DFT results

## ordered PbS₀.₂Se₀.₈ [I4/mmm]
SCAN results
calculated smallest direct gap: 0.551 eV

## InBNP [P3m1], under 7.5 GPa
PBEsol0 results
calculated smallest direct gap: 1.536 eV

## Ti-Cd-Ga compound TiCdGa₂ [P4/mmm]
PET-OMat-S (machine-learned potential) results
frequency of the lowest Γ-point optical mode (negative values denote imaginary frequencies): 102.3 cm^-1

## cesium rubidium gold antimonide (CsRb₂Au₃Sb₂) [R3̄m], keeping the CsRb₂Au₃As₂ lattice
PBEsol results
remark: doubtful
static dielectric constant ε_0: 14.6

## ordered Hg₀.₂₅Cd₀.₇₅Te [Amm2]
LDA results
remark: without LO-TO splitting
highest-frequency Γ mode without LO–TO splitting: 156 cm^-1

## TaGeP [P4/nmm]
PBEsol results
density of electronic states g(E) within roughly 0.2 eV on either side of the Fermi level: 0.233 states/eV per atom
polycrystalline shear modulus in the Voigt-Reuss-Hill approximation: 109.4 GPa
aggregate Young's modulus Y (VRH): 271.6 GPa
elastic constant C11: 299.7 GPa
elastic constant C12: 115.2 GPa
elastic constant C13: 84.61 GPa

## BiSbO4 [I41/a]
SG4 results
CBM effective mass: 0.75 m0

## In₅BAs₂Sb₄ [P3m1]
PBEsol results
remark: doubtful: the cell is unstable against strain in DFT
elastic constant C11: -39.78 GPa
elastic constant C12: 144.4 GPa
elastic constant C13: 29.98 GPa
elastic constant C33: 96.96 GPa
elastic constant C44: 13.01 GPa